{"formula": "KScSe2", "sg": "P4/mbm, no. 127", "xc": "DD-r2SCANH", "theoretical bandgap [eV]": 1.93}
{"formula": "ZrNi2Al5", "sg": "I4/mmm, no. 139", "xc": "SCAN", "near-Fermi-level density of states (DOS, window half-width ≈ 0.2 eV) [states/eV per atom]": 0.300}
{"formula": "C10H6S2", "sg": "P-1", "case": "at 3 GPa", "xc": "rVV10", "lowest zone-centre optic mode frequency (negative when imaginary) [cm^-1]": 51.77}
{"formula": "Sr8AuN4", "sg": "R-3m, no. 166", "case": "+1.2% shear deformation between [11-20] and [0001]", "xc": "DFT (r2SCAN)", "mean nearest-neighbour distance [Å]": 2.649, "minimum distance from Sr to its nearest neighbors [Å]": 2.604, "largest Sr–ligand distance in the first coordination shell [Å]": 2.621}